Simulation summary

When an In atom (bonded to 6 O; 2.99 Å from the defect) at interstitial H (charge -1; as a hydroxyl; nearest metals In at 2.5 Å, In at 2.5 Å, Zn at 2.5 Å, In at 2.8 Å and In at 3.0 Å) in amorphous multicomponent oxide with In, Ga and Zn cations in a mole ratio of 4:1:1 is calculated with DFT-r2SCAN (remark: not checked against measurements; a learned potential made the glass; metals trap two of the electrons, and in HSE06 such forms are almost never as stable as charge +1; includes a lasting rearrangement of the glass; without the cell's charged background, about 0.2 eV higher per unit of positive charge; with the core hole its sign may differ), the ΔE_B(In 1s, initial state) with respect to the pristine-film In average is -0.32 eV and the initial-state In 1s core-level binding energy shift relative to the same atom in the defect-free structure is 0.27 eV.

We ran r2SCAN+rVV10 on rev-vdW-DF2 geometries on an ordered monolayer of the carboxylic acid C13H23F3O2 (R-COOH → RCOO* + H*, R = 12,12,12-trifluorododecyl, H* on a surface anion) on pristine (101̄0) face of AlN (3.24 molecules per nm², 1 per cell) (remark: this kind of calculation missed its lab check; such changes were mostly too negative) and found that its WF shift vs. uncoated substrate (flat-band vacuum-level step) is -0.65 eV.

We ran r2SCAN+rVV10 on the band of the less bonded S-H stretch of hydrogen-bonded SH2 bonded to Zn (2 modes per cell) at the reacting site before the step S-H* + MoO2Cl2 → S-MoO2Cl* + HCl on sphalerite-type ZnS(110) with a 2:1 mix of molecular and dissociated (SH + H) H₂S, totaling one molecule per surface Zn (1.2 nm² cell) and found that its average bond length for the stretching mode is 1.362 Å, its bond-parallel Cartesian force constant k_∥ between the two bonded atoms is 21.3 eV/Å² and its d(H···S) is 2.55 Å.

We ran HSE06 on r2SCAN geometries on an In atom (bonded to 5 O; 3.87 Å from the defect) at interstitial H (charge -1; as H on metal; nearest metals Zn at 1.7 Å, In at 1.9 Å, Zn at 2.5 Å, Ga at 2.9 Å and In at 3.2 Å) in amorphous multicomponent oxide with In, Ga and Zn cations in a mole ratio of 5:1:3 (remark: such values missed their lab check, which had only other elements; a learned potential made the glass; usually not the lowest form at this charge) and found that its indium-115 quadrupolar coupling C_Q is 262 MHz.

When an O atom (bonded to 1 Ga and 2 Zn; 3.67 Å from the defect) at interstitial H (charge +1; as a hydroxyl; nearest metals Ga at 2.3 Å, Zn at 2.3 Å, Zn at 2.7 Å, Ga at 2.8 Å and In at 3.0 Å) in amorphous InGaZnO4 of low density (5.53 g/cm³) is calculated with DFT-r2SCAN (remark: not checked against measurements; a learned potential made the glass; without the cell's charged background, about 0.2 eV higher per unit of positive charge; with the core hole its sign may differ), the ΔE_B(O 1s, initial state) with respect to the pristine-film O average is 0.30 eV and the initial-state O 1s core-level binding energy shift relative to the same atom in the defect-free structure is 0.73 eV.

When an O vacancy near the interface of HfO2/SiO2 on Si(110) (4.8 Å into the amorphous HfO2 from interface 2, the first interface of SiO2 with HfO2, total charge +1, reaction: H in the O vacancy → the vacancy + H on a nearby anion) is calculated with r2SCAN + transition-state theory with a kT/h prefactor (remark: one path at one site in one model; not checked against measurements), the log10 of the ZPE-corrected forward rate constant in s⁻¹ at 125 °C is -22.8 and the log10 of the ZPE-corrected forward rate constant in s⁻¹ at 400 °C is -8.0.

When Ge-H cleavage, Ge(SiH₃)₃-H cluster for SiGe, F⁻ with NH₄⁺, aqueous (3 further explicit waters, etchant at 1 mol/L, its parts already together, direct path with no adduct) is calculated with ωB97M-V/SMD//B3LYP-D4 (remark: this method missed its lab check; ωB97M-V's barriers for Ge and SiGe are far above those from measured etch rates), the ΔE‡_elec(gas) contribution to ΔG‡ (25 °C) is 97.4 kJ/mol, the continuum solvation contribution to ΔG‡ at 25 °C is 11.3 kJ/mol, the ZPE correction to the activation free energy at 25 °C is -4.6 kJ/mol, the finite-temperature enthalpy correction to the Gibbs free energy barrier (without ZPVE) at 25 °C is 4.2 kJ/mol and the −TΔS contribution to ΔG‡ at 25 °C is 44.1 kJ/mol.

When the CH₂CHCH* → CHCHCH* + H* step on Ni-terminated δ-Ni₂Si(100), indexed with b < a < c, at an Si precoverage of 15.3 nm⁻² (1.05 nm² cell) is calculated with harmonic transition-state theory on optB88-vdW//rev-vdW-DF2 (remark: the same calculation in rev-vdW-DF2 missed its lab check on clean surfaces' barriers; the surface itself rearranges), the log10 of the forward rate constant in s⁻¹ at 200 °C is -1.4, the log10 of the forward rate constant in s⁻¹ at 300 °C is 1.3 and the log10 of the forward rate constant in s⁻¹ at 400 °C is 3.2.

When a B atom (in BCl; bonded to Cl, and to 3 O of the surface) of the adsorbed product of the step O-H* + O-BCl2* → (O)2BCl* + HCl (earlier: BCl3 binds at O-H and loses Cl as HCl) on hydroxylated α-Al₂O₃(0001) slab carrying 15.3 bridging OH groups per square nanometer of surface (coverage 0.73 per nm²) is calculated with r2SCAN ΔSCF on r2SCAN+rVV10 geometries (remark: its lab check passed, but had no case like this; the product may have lower forms), the B 1s binding energy (referenced to the vacuum level of the adsorbate-free surface, calibrated to one measured line) is 196.65 eV.

When (Mg, Nb) co-doped monoclinic Hf₀.₅Zr₀.₅O₂ (P21/c) with 6.25% Mg and 12.5% Nb on the cation sites (stress-free, one quasi-random Hf13Zr13Nb4Mg2O64 cell) is calculated with DFT-PBEsol, the one third of the trace of the static dielectric tensor at fixed strain is 20.8, the minimum principal value of the static relative permittivity tensor at fixed strain is 17.0, the middle eigenvalue of the static dielectric tensor at fixed strain is 21.4 and the largest eigenvalue of the static dielectric tensor at fixed strain is 23.8.

When zinc blende AlN with Be on 4.17% of the cation sites and Si on 4.17% of the cation sites (stress-free, one quasi-random Al44Be2Si2N48 cell) is calculated with r2SCAN+rVV10, the effective number of nearest neighbors of N is 4.0 and the average bond length l_av of N is 1.877 Å.

When Ruddlesden-Popper Ba5Ti4O13 (stress-free) is calculated with DFT (LDA) (remark: not checked against measurements), the energy relative to 4 perovskite BaTiO₃ + 1 rock-salt BaO is -417.0 meV per formula unit.

We ran ωB97M-V//ωB97X-D3(BJ) on the protolytic elimination of HCl from InCl₃ + HBr to form InBrCl₂ in the gas phase and found that its transmission coefficient κ (Eckart tunneling, highest TS, 100 °C) is 1, its transmission coefficient κ (Eckart tunneling, highest TS, 200 °C) is 1, its transmission coefficient κ (Eckart tunneling, highest TS, 300 °C) is 1 and its transmission coefficient κ (Eckart tunneling, highest TS, 400 °C) is 1.

We ran DD-r2SCAN on a Bi substitutional on La in hexagonal La₂O₃ (net spin 0 μB at charge 0 and 1 μB at charge -1, in a metastable form at charge 0) (remark: one charge is never the lowest (negative U); the host also self-traps holes; such values missed their lab check) and found that its full width at half maximum of the emission band at 0 K for hole capture at charge -1 is 0.46 eV.

We ran HSE06 on r2SCAN geometries on a Ga atom (bonded to 4 O; 3.70 Å from the defect) at an O vacancy holding two H (charge 0; as two H on metals; the missing O was bonded to 1 In and 2 Ga; nearest metals Ga at 1.8 Å, In at 2.2 Å, Ga at 2.4 Å, Ga at 3.4 Å and Ga at 3.8 Å) in amorphous multicomponent oxide with In, Ga and Zn cations in a mole ratio of 2:3:1 (remark: such values missed their lab check; a learned potential made the glass) and found that its ⁷¹Ga quadrupole coupling C_Q (eQV_zz/h) is 16.6 MHz.

When an O atom (bonded to 5 Zn; 3.61 Å from the defect) at interstitial H (charge +1; as a hydroxyl; nearest metals Zn at 2.4 Å, Zn at 2.5 Å, In at 2.7 Å, In at 2.7 Å and Zn at 3.0 Å) in amorphous InZnO_x (In/Zn = 1/2) is calculated with DFT-r2SCAN (remark: not checked against measurements; a learned potential made the glass; without the cell's charged background, about 0.2 eV higher per unit of positive charge; with the core hole its sign may differ), the ΔE_B(O 1s, initial state) with respect to the pristine-film O average is 0.61 eV and the initial-state O 1s core-level binding energy shift relative to the same atom in the defect-free structure is 0.05 eV.

When a Fe substitutional on Si in zinc-blende SiC (3C polytype, charge -1, spin 5/2, about Td symmetry, nucleus: Fe with 4 C at 2.00 to 2.01 Å, part of the defect and with the most spin) is calculated with r2SCAN on HSE06 geometries, the integrated spin magnetization in the atom's Voronoi volume is 3.741 electrons.

When La on the Hf sublattice at the (100) twin boundary of monoclinic HfO₂ (substituting for Hf 1.1 Å from the boundary plane, charge -1, one solute atom per 1.10 nm²) is calculated with DFT-r2SCAN (remark: not checked against measurements; no finite-size charge correction), the solute segregation energy, referenced to a substitutional site in bulk HfO₂ (negative values favour segregation) is -0.13 eV.

We ran DFT-HSE06 on a Si interstitial defect in cubic BAs (space group F4̄3m) (in the lowest form on its migration path) (remark: a rival form or path lies close; not checked against measurements) and found that its V_rel (q = 0) is 27.4 Å3.

When SiH₂Cl₂ on silicon-terminated CoSi₂(111) with a pre-existing acetylacetonate (acac) coverage of 3.4 per nm² (1.49 nm² cell, acac: acetylacetonate) is calculated with rev-vdW-DF2 (remark: the surface itself rearranges; the layer rearranges into a lower form than its reference; an adsorbed state may be short-lived; the layer has a lower arrangement that the search missed), the Bader net charge Q_ads is 0.00 e, the work-function difference between the surface with and without the adsorbate is -0.08 eV and the highest harmonic vibrational frequency of the adsorbate is 2220 cm-1.

When a regular O atom near the interface of SiO2 on Si(110) (1.0 Å into the amorphous SiO2 from interface 2, total charge +1, reaction: H in a bond of the channel → H on the interface's O) is calculated with r2SCAN + harmonic transition-state theory (remark: one path at one site in one model; only H's modes are counted; no tunnelling; not checked against measurements), the KIE (k_H/k_D) of the forward reaction at 125 °C is 2.1, the KIE (k_H/k_D) of the forward reaction at 400 °C is 1.7, the reverse-rate isotope ratio, H over D, at T = 125 °C is 4.5 and the reverse-rate isotope ratio, H over D, at T = 400 °C is 2.6.

We ran PBEsol ΔSCF on r2SCAN+rVV10 geometries on a surface W atom (bonded to H and 10 W, and to Si of the adsorbate; level with the adsorbate-free surface's top heavy atom; one of 2 alike) beside intact adsorbed SiH2Cl2 on pristine W(110) (coverage 0.88 per nm²) (remark: its lab check passed, but had no case like this; at best metastable, as a reacted form is lower) and found that its W 4f7/2 BE (vs. E_F, one-point calibration to experiment) is 31.08 eV and its ΔE_B(W 4f7/2) relative to the substrate line is -0.31 eV.

When orthorhombic antipolar HfO₂ (space group No. 61, Pbca) containing erbium on 6.25% of its cation sites and charge-balancing oxygen vacancies on 1.56% of its O sites (clamped to the polar phase's (001) plane at 0% biaxial strain, in its own lowest orientation, one quasi-random Hf30Er2O63 cell) is calculated with DFT-r2SCAN (remark: not checked against measurements), the energy relative to the polar o-phase (Pca2_1) film is -12.6 meV per formula unit.

When an O atom (bonded to 1 In, 1 Ga and 1 Zn at 1.85 to 2.06 Å) in amorphous multicomponent oxide with In, Ga and Zn cations in a mole ratio of 1:2:1 (defect-free, quenched sample 8) is calculated with DFT-r2SCAN (remark: such values missed their lab check; a learned potential made the glass), the ¹⁷O quadrupolar coupling constant C_Q is 4.47 MHz and the quadrupole asymmetry parameter η is 0.28.